DFT results

crystal & space group & system & functional & remark & result \\
\hline
Sc2RuIn & P4/mmm & (101) surface, ending in In over Sc & r2SCAN & - & work function 3.93 eV \\
TaMgN$_2$(100) surface & I4$_1$/amd & terminated by TaMgN2 over TaMgN2 & r2SCAN & - & surface energy 1.47 J/m2 \\
Ba$_2$GeP$_2$(010) surface & P2$_1$/c & terminated by Ba over Ba and 2 P, from the bulk band edges & r²SCAN+rVV10 & - & ionization potential 2.55 eV \\
Mo$_2$Sr$_5$N$_7$ & P-1 & O dopant on a N site, Wyckoff site 2i, x = 0.47, y = 0.35, z = 0.42 & r²SCAN with HSE06 band edges & further charges may be stable & unpaired electrons (charge +1) 0.00; unpaired electrons (charge 0) 1 \\
In$_4$Bi$_3$S$_{10}$ & P-1 & H interstitial defect, in the growth limit that most favours this defect & r²SCAN with HSE06 band edges & - & formation energy with Fermi level in mid gap 0.90 eV \\
In3(PO4)2 & I-43d & (110) surface, ending in half a plane of O over O (out of PO3), half a plane of In2P2O4, PO2 (out of PO3), half a plane of O and In4O2 & r2SCAN & - & outer atoms move out from slab middle (O) -1.01 Å \\
Fe$_3$Mn(10-11) surface & P6$_3$/mmc & terminated by 2 Fe over 2 Fe & r2SCAN & - & work function 4.17 eV \\
Sr2As & I4/mmm & (001) surface, ending in Sr over As & r²SCAN+rVV10 & - & surface energy 0.65 J/m2 \\
Hf3BN2 & Immm & (011) surface, ending in Hf over B & r2SCAN & - & work function 3.11 eV \\
monoclinic hafnium oxide & P2$_1$/c & Al dopant on a Hf site & r²SCAN with HSE06 band edges & - & unpaired electrons (charge +1) 0.00; unpaired electrons (charge 0) 1; unpaired electrons (charge -1) 0.00 \\
NbPtGe & Pnma & (210) surface, ending in Ge over Nb & r2SCAN & - & outer atoms move out from slab middle (Ge) -0.06 Å \\
AlSiSe$_3$ & P-31m & S dopant on a Se site & r²SCAN+rVV10 with HSE06 band edges & - & emission width at 300 K (hole capture at charge -2) 0.40 eV \\
Al$_2$GaAs$_3$ & Cc & Al vacancy, 4a (0.5, 0.08, 0.5) & r²SCAN with HSE06 band edges & further charges may be stable & zero phonon line (hole capture at charge 0) 1.14 eV; relaxation energy (hole capture at charge 0) 0.40 eV; mean phonon energy (hole capture at charge 0) 22 meV; lower bound on the Huang Rhys factor (hole capture at charge 0) 18.0; classical barrier to nonradiative capture (hole capture at charge 0) 0.34 eV; emission peak if radiative (hole capture at charge 0) 0.74 eV \\
Pt$_2$LuSi$_2$(112) surface & P4/nmm & terminated by PtSi over Lu$_2$Pt$_2$Si$_2$ & r2SCAN & - & work function 4.37 eV \\
V$_2$SiO$_4$ & Pnma & neutral O vacancy, 4c site (0.05, 0.25, 0.71), under O-rich conditions & r²SCAN+U & - & formation energy 5.92 eV \\
FeC$_6$H$_2$O$_4$N$_2$·2H$_2$O(110) surface & P-1 & terminated by 2 H over O and FeC$_6$H$_2$O$_4$N$_2$, from the bulk band edges & r²SCAN+rVV10 & - & ionization potential 3.75 eV \\
Al$_2$Sr$_5$Sb$_6$ & Pnma & Ge dopant on a Sb site, Wyckoff position 8d at (0.17, 0.56, 0.17) & r²SCAN+rVV10 with HSE06 band edges & further charges may be stable & unpaired electrons (charge 0) 1; unpaired electrons (charge -1) 0.00 \\
Pb$_2$ZrTiO$_6$ (PZT 50/50) & R3m & Bi dopant on a Pb site, 3a position (0, 0, 0.5), optimal growth conditions for forming this defect & r²SCAN with HSE06 band edges & further charges may be stable & formation energy with Fermi level in mid gap 0.09 eV \\
Sr21In8Pb7 & Fm-3m & (110) surface, ending in Sr over 2 Pb, 2 Sr and 4 Sr & r2SCAN & - & tensile surface stress averaged over directions 0.3 N/m \\
C$_{10}$H$_8$CoN$_6$O$_4$S$_2$(100) surface & P-1 & terminated by 2 H (out of CH$_2$O) over S and 2 C, from the bulk band edges & HSE06 & - & electron affinity 4.27 eV \\
Ba$_3$Si$_2$B$_6$O$_{16}$(011) surface & P-1 & terminated by half a layer of Ba over B, from the bulk band edges & r2SCAN & - & ionization potential 5.17 eV \\
CrLaSrO$_4$(100) surface & I4mm & terminated by CrLaSrO4 over CrLaSrO4 & r²SCAN+U & - & filled surface states above valence top 0.23 eV; empty surface states below conduction bottom 0.16 eV; tensile surface stress averaged over directions 1.0 N/m \\
KGeF$_3$ & P2$_1$/m & - & r²SCAN+rVV10 & - & layer thickness between outermost nuclei 5.15 Å; layer spacing in the crystal 6.99 Å; shortest contact between layers 3.45 Å \\
β-gallium oxide & - & complex of a Cl dopant on an O site and a Fe dopant on a Ga site & HSE06 & - & binding energy (positive if they attract) (Fermi level at the host's own trapped hole's level) -0.37 eV; binding energy (positive if they attract) (Fermi level at mid-gap) 0.03 eV; binding energy (positive if they attract) (Fermi level at the conduction band's bottom) 0.79 eV; binding energy (positive if they attract) (between neutral defects) 1.18 eV \\